First-principles data

compound & space group & case & functional & remark & result & measured \\
\hline
NbWO4 & P2_1/c & at 4 GPa & DFT-r2SCAN & - & DOS within ~0.4 eV of EF 0.890 states/eV per atom & - \\
SnO2 & Pbcn & in the unit cell of PbO2 & DFT-PBEsol & doubtful & DOS within ~0.4 eV of EF 0.034 states/eV per atom & - \\
Mo2Nb4C3N3 & P3m1 & - & DFT-PBEsol & - & DOS within ~0.4 eV of EF 0.335 states/eV per atom & - \\
Co6ZrSiGe5 & P6mm & - & DFT-PBE & - & DOS within ~0.4 eV of EF 0.680 states/eV per atom & - \\
breathing pyrochlore CuGaCr4S8 & - & under uniaxial strain of -1% in the [111] direction & DFT-PBE & doubtful & DOS within ~0.4 eV of EF 0.114 states/eV per atom; spin polarization near the Fermi level 40.30 %; tension-positive uniaxial stress -1.239 GPa & - \\
delta-MoN & P6_3mc & under uniaxial strain of -1% in the [0001] direction & WC & - & DOS within ~0.4 eV of EF 0.399 states/eV per atom & - \\
In2GaAsSb2 & C2 & - & TPSS & - & DOS within ~0.4 eV of EF 0.453 states/eV per atom & - \\
Ta2Nb3MoC6 & P3m1 & -2% isotropic strain within the (11-20) plane & PW91 & - & DOS within ~0.4 eV of EF 0.364 states/eV per atom & - \\
ordered Ta0.25Nb0.75Se2 & P2/m & under uniaxial strain of +1.5% in the [100] direction & DFT (LDA) & - & DOS within ~0.4 eV of EF 0.629 states/eV per atom & - \\
ordered W0.75Mo0.25Te2 & Pm & - & rSCAN & - & DOS within ~0.4 eV of EF 0.270 states/eV per atom & - \\
Mg14SnSb & Amm2 & +2.4% isotropic strain within the (001) plane & DFT-PBEsol & - & DOS within ~0.4 eV of EF 0.406 states/eV per atom; half-trace of the in-plane stress tensor (compression negative) 1.535 GPa & - \\
Nb3WO8 & C2/m & -0.75% biaxial strain in the (001) plane & DFT-r2SCAN & - & DOS within ~0.4 eV of EF 0.416 states/eV per atom; strain-induced change in total energy 1.206 meV/atom; half-trace of the in-plane stress tensor (compression negative) -2.253 GPa & - \\
HfW3S4O4 & Cmmm & - & r²SCAN+rVV10 & - & DOS within ~0.4 eV of EF 0.362 states/eV per atom & - \\
Ti2Pt2SSe7 & P3m1 & +5.4% shear strain between [1-100] and [11-20] & PBE+D3(BJ) & - & DOS within ~0.4 eV of EF 0.334 states/eV per atom; strain-induced change in total energy 8.577 meV/atom; stress in shear 2.506 GPa & - \\
ordered ReS0.75Te1.25 & P3m1 & - & rVV10 & - & DOS within ~0.4 eV of EF 0.837 states/eV per atom; shear modulus (VRH average) 17.38 GPa; E_VRH 45.45 GPa; elastic constant C11 77.03 GPa; elastic constant C12 12.62 GPa; elastic constant C13 29.85 GPa & - \\
Li8IrO6 & R-3 & at 2.5 GPa & WC & - & DOS within ~0.4 eV of EF 0.322 states/eV per atom; spin polarization near the Fermi level -46.63 %; largest single-site spin moment (m_max) 0.455 Bohr magnetons & - \\
RbAgF3 & Pm-3m & started as I4/mcm & DFT-r2SCAN & - & DOS within ~0.4 eV of EF 0.279 states/eV per atom; shear modulus (VRH average) 20.80 GPa; E_VRH 56.69 GPa; elastic constant C11 107.0 GPa; elastic constant C12 49.83 GPa; elastic constant C44 16.76 GPa & - \\
Nb2Mo2SSe7 & P3m1 & under uniaxial strain of +1.6% in the [1-100] direction, other dimensions fixed & PBE+D3(BJ) & doubtful & DOS within ~0.4 eV of EF 0.383 states/eV per atom & - \\
In3Cu5O4 & Cm & at 4.5 GPa & SCAN & doubtful & DOS within ~0.4 eV of EF 0.176 states/eV per atom & - \\
CoNi3Si8 & C2/m & -2% isotropic strain within the (100) plane & DFT-r2SCAN & - & DOS within ~0.4 eV of EF 0.153 states/eV per atom & - \\
ordered W0.5Mo0.5Te2 & Pm & +2% isotropic strain within the (001) plane & DFT-PBE & - & DOS within ~0.4 eV of EF 0.349 states/eV per atom & - \\
ordered TiSi0.625Ge0.375 & Pm & +2% isotropic strain within the (001) plane & DFT-PBE & - & DOS within ~0.4 eV of EF 0.612 states/eV per atom & - \\
CuSn5O6 & P4mm & +2.4% biaxial strain in (001), no Poisson relaxation & rev-vdW-DF2 & - & DOS within ~0.4 eV of EF 0.158 states/eV per atom; strain-induced change in total energy 10.79 meV/atom; half-trace of the in-plane stress tensor (compression negative) 4.233 GPa & - \\
Al4HfZrC5 & R3m & - & rSCAN & - & DOS within ~0.4 eV of EF 0.147 states/eV per atom & - \\
T2-V5B2Si & - & - & DFT (LDA) & - & DOS within ~0.4 eV of EF 0.491 states/eV per atom & - \\
NbZr2MoB8 & Pmmm & - & DFT-PBEsol & - & DOS within ~0.4 eV of EF 0.293 states/eV per atom & - \\
ordered Hf0.5Zr0.5N & C2/m & - & DFT-PBEsol & - & DOS within ~0.4 eV of EF 0.306 states/eV per atom & - \\
ordered NiSe0.5Te0.5 & P-4m2 & - & RPBE & - & DOS within ~0.4 eV of EF 0.941 states/eV per atom & - \\
WCo2Al & Fm-3m & AFM, alternating (001) planes & DFT (LDA) & - & DOS within ~0.4 eV of EF 1.096 states/eV per atom; largest single-site spin moment (m_max) 0.166 Bohr magnetons & - \\
AuCuSn2 & Imm2 & - & rev-vdW-DF2 & - & DOS within ~0.4 eV of EF 0.344 states/eV per atom & - \\
YBCO (YBa2Cu3O7) & - & +1% uniaxial strain along [100] & optB88-vdW & doubtful & DOS within ~0.4 eV of EF 0.301 states/eV per atom & - \\
siderite (FeCO3) & - & AFM, alternating (0001) planes & DFT-r2SCAN & - & DOS within ~0.4 eV of EF 0.556 states/eV per atom; largest single-site spin moment (m_max) 3.439 Bohr magnetons & FeCO3 (calcite type, R-3c): ordered moment 5 μB (for Fe, neutron diffraction) \\